First-principles data

According to r²SCAN, BeSiF6 (R-3) has an energy of formation of -3.33 eV/atom.
According to r²SCAN, Th3Ni3Sb4 (I-43d) has an energy of formation of -1.00 eV/atom.
According to r²SCAN, Li11MgSi4 (P-43m, cubic) has an energy of formation of -0.24 eV/atom.
According to HSE06, rock-salt calcium telluride (Fm-3m, cubic) has an energy of formation of -1.85 eV/atom. Experiment gives CaTe (Fm-3m) a formation enthalpy of -1.41 eV/atom.
According to r²SCAN+rVV10, NaAgGaAlO4 (P21) has an energy of formation of -2.10 eV/atom.
At the r²SCAN level, Bi2MgO6 (Pbcn) shows an energy of formation of -1.37 eV/atom.
According to r²SCAN, ZnSn3O7 (Pmn21) has an energy of formation of -1.81 eV/atom.
At the r²SCAN level, CuNiSe4 (P2_1/c, monoclinic) shows an energy of formation of -0.23 eV/atom.